DFT results

Crystal, Space group, Case, Functional, Result
Zn4Se3S, P-43m, "inner-shell 2p electrons of Zn atoms, reference: zinc, in space group 194", r2SCAN meta-GGA, core-level binding energy referenced to the VBM 1021.15 eV; core-electron binding energy shift (ΔCEBE) -0.65 eV; initial-state shift -1.80 eV; screening correction to the initial-state core-level shift 1.15 eV
Zn3MnS4, P3m1, -, r2SCAN meta-GGA, Zn c-axis RMS displacement at 298 K 0.110 Å; square root of the mean-square displacement (MSD) of Zn along an axis normal to c at 298 K 0.108 Å; Mn c-axis RMS displacement at 298 K 0.108 Å; square root of the mean-square displacement (MSD) of Mn along an axis normal to c at 298 K 0.120 Å; S c-axis RMS displacement at 298 K 0.098 Å; square root of the mean-square displacement (MSD) of S along an axis normal to c at 298 K 0.100 Å